When the Na–N complex (NaMg–NO) in rock-salt MgO (charge +1, spin 1/2, about Cs symmetry, nucleus: Mg with 5 O at 1.93 to 2.15 Å and 1 N at 1.97 Å, 1.97 Å from the atom with the most spin) is calculated with HSE06 (remark: this charge is never the stable one; the isotropic part lacks core polarization), the isotropic ²⁵Mg hyperfine coupling a is 2.41 MHz and the axial ²⁵Mg hyperfine coupling b (A∥ = a + 2b) is -0.30 MHz.